non-crystalline HfO2 with 6.7 surface OH groups per square nanometer, reaction O-[C6H11]* + HfCp(NMe2)3 → O-Hf(C5H5)(NMe2)2* + [C6H11]NMe2 (HfCp(NMe2)3 = (cyclopentadienyl)tris(dimethylamido)hafnium) at a full inhibitor layer of 3-hexyne (bound by hexyne + H* → C6H11*; 2.5 per nm²), less one molecule per cell,, slab cell with a surface area of 1.19 nm² by r2SCAN+rVV10 (remark: an unconfirmed saddle; one patch of a glass that a learned potential made) => reacting C-N distance at the transition state 1.48 Å, reacting Hf-O distance at the transition state 2.03 Å, reacting C-O distance at the transition state 1.95 Å, reacting Hf-N distance at the transition state 2.59 Å
amorphous Si3N4 with surface densities of 4.3 NH2 and 4.3 NH per nm², reaction N-[C4H8O]* + Hf(NMe2)4 → N-Hf(NMe2)3* + [C4H8O]NMe2* (Hf(NMe2)4 = tetrakis(dimethylamido)hafnium) at a full inhibitor layer of butanal (bound by butanal → C4H8O*; 0.9 per nm²), slab cell with a surface area of 1.16 nm² by r2SCAN+rVV10 (remark: one patch of a glass that a learned potential made; the slab has a lower form) => shorter active C-N distance in the transition state 2.72 Å, longer reacting C–N bond distance at the saddle point 3.15 Å, shorter active Hf-N distance in the transition state 2.12 Å, longer reacting Hf–N bond distance at the saddle point 2.24 Å